Calculated properties

1. wurtzite GaN (P63mc), Fe on Ga's site next to interstitial N, charge -1, spin 3/2, about Cs symmetry, nucleus: Ga with 4 N at 1.89 to 1.96 Å, 3.19 Å from the atom with the most spin, mean of 2 alike: PBEsol on HSE06 geometries (remark: the isotropic part lacks core polarization) ⁶⁹Ga isotropic hyperfine coupling 14.2 MHz, dipolar hyperfine coupling T(⁶⁹Ga) (A∥ = A_iso + 2T) -0.66 MHz